DFT results

sinoite (disilicon dinitride oxide), Al–P complex (Al_Si–P_Si), in its lowest form at each charge by HSEsol (remark: the supercell may bias an open shell's anisotropy; not checked against measurements) -> lowest principal value of the force dipole tensor at defect charge q = +1, Fermi level at the top of the valence band (positive when it dilates the crystal) -3.2 eV, intermediate principal double-force moment of the defect (elastic dipole, positive = expansive), charge +1, Fermi level at the top of the valence band -0.4 eV, largest eigenvalue of the defect force-dipole tensor at charge +1, with the Fermi level at the valence band edge (positive when the defect expands the lattice) 1.2 eV